Calculated properties

Ga5NP4 [I-4] | MGGAC | theoretical E_g^dir: 2.513 eV
SnPt2TiCa [I-4m2] | PBEsol (remark: without LO-TO splitting) | ω_max(Γ): 243 cm-1
CuBaSb [P-6m2] | PET-OMAD-S (machine-learned potential) | K_0: 46 GPa
GaSiP [R3m] | PET-OMAD-S (machine-learned potential) | single-crystal elastic constant C44: 40.81 GPa | Poisson's ratio from the Hill-averaged bulk and shear moduli: 0.255 | H_V (empirical estimate): 7.045 GPa | aggregate compressional wave velocity V_P: 6.321 km/s | S-wave velocity of the polycrystalline material: 3.624 km/s | Debye temperature from elastic wave velocities: 441.1 K
CuZrMg [P4/nmm] | AM05 | enthalpy of formation: -0.07 eV per atom
Cd2Pb2S3Te [Cm] | MN15-L (remark: doubtful) | hole conductivity effective mass (directional harmonic mean): 0.482 m_e
GaIn2Cu3O6 [C2/m] | TPSSh | theoretical E_g: 1.31 eV
La2S2Te [P-3m1] | HSE06 | theoretical E_g: 2.62 eV
TiBaAs2S8 [P-3] | PBEsol | hole conductivity effective mass (directional harmonic mean): 0.763 m_e
BiAl5As2Se3 [Pmm2] | SevenNet-l3i5 (machine-learned potential) | S-wave velocity of the polycrystalline material: 2.039 km/s | Debye temperature from elastic wave velocities: 226.2 K
Al2RuTi [P-6m2] | LDA | Debye temperature from elastic wave velocities: 525.0 K
PtRh3La2 [R-3m] | r2SCAN | e-ph resistivity at 300 K (I ∥ ab): 42.06 uOhm cm | c-axis electron-phonon resistivity at 300 K: 41.90 uOhm cm | e-ph coupling constant: 0.428 | mean free path l_e of conduction electrons at 300 K: 4.197 nm
AlB3P2Sb2 [Cmm2] | r2SCAN (remark: without LO-TO splitting) | ω_max(Γ): 632 cm-1
Ga2Pt3Sr [P6/mmm] | rev-vdW-DF2 | mean atomic volume: 18.7 Å3/atom
Mg2Si [Fm-3m], +1.5% biaxial strain in the (110) plane | HSE06 | theoretical E_g^dir: 2.272 eV | strain energy: 3.984 meV per atom | mean in-plane stress σ_∥ (positive = tensile): 1.953 GPa; vs experiment: unstrained Mg2Si (Fm-3m): smallest direct gap 2.17 eV
Bi3AsO4F4 [P1] | rVV10 | hole conductivity effective mass (directional harmonic mean): 0.882 m_e | Hill-averaged shear modulus G_H: 13.63 GPa | Hill-averaged Young's modulus: 35.65 GPa | Poisson's ratio from the Hill-averaged bulk and shear moduli: 0.308
Ag2AuPt [P4mm] | EAM (force field) | lowest zone-center optical phonon frequency (negative if imaginary): 66.93 cm-1
Mo2WS4Te2 [Cm], uniaxially strained by +2% along [010], zero transverse strain | PET-OMat-S+D3(BJ) (machine-learned potential) | lowest zone-center optical phonon frequency (negative if imaginary): 85.69 cm-1
Li4KNBr2 [R-3m] | MACE-MPA-0 (machine-learned potential) | K_0: 32 GPa
AlZnTa2 [Amm2], (001)-plane biaxial strain: +1% | r2SCAN (remark: without LO-TO splitting) | ω_max(Γ): 378 cm-1
SrIrZnGa [R3m] | PBEsol | enthalpy of formation: -0.35 eV per atom
ScK2RbCl6 [R-3] | HSE06 | mean atomic volume: 32.8 Å3/atom
GeInF5 [C2/c] | PBEsol (remark: doubtful: it relaxed to a cell whose proportions differ from the given one's by over 8%) | K_0: 24 GPa
MnPb2 [I4/mcm], +4.5% shear strain between [110] and [001] | r2SCAN | near-Fermi-level density of states (DOS, window half-width ≈ 0.2 eV): 0.523 states/eV per atom | highest spin moment of any atom: 4.195 μ_B | strain energy: 2.886 meV per atom | shear stress: 0.863 GPa